First-principles data

formula & symmetry & system & method & remark & result & measured \\
\hline
CrTa2Ti & P4/mmm & - & HSE06 & - & computed band gap 0.0 eV & - \\
LuK3BrCl5 & P1 & - & HISS & doubtful & hole mass (harmonic mean over directions) 3.948 m_e & - \\
AuLaBa2 & P4/mmm & - & GGA-PBEsol & - & volume 37 Å³/atom & - \\
antimony tribromide & P-1 & external pressure of 1 GPa & rVV10 & - & lattice constant a 6.624 Å; lattice constant b 6.925 Å; lattice constant c 6.924 Å; density 4.651 g/cm³; mean distance to the nearest neighbour 2.848 Å; shortest distance from Br to its first shell of neighbours 2.844 Å & SbBr3 (phase not stated) at ambient pressure: density = 4.35 g/cm³ (298 K) \\